Simulation summary

optB88-vdW//r²SCAN+rVV10 predicts that tetrakis(ethylmethylamido)hafnium adsorbed on methylated amorphous SiO2 (a model of SiOCH), with 2.8 Si-CH3 and 1.4 OH per nm² (1.45 nm² cell) (remark: not checked against measurements; one patch of a glass that a learned potential made; the slab may have a lower form) has a molecular adsorption energy (negative if bound) of -1.39 eV.